Mn3Cu4Si (space group R-3m) by DFT (r2SCAN) => net magnetization 0.00 μB/atom